{"compound": "Zr3HfN4", "space_group": "Cmmm", "method": "DFT-PBEsol", "E_f [eV per atom]": -1.92}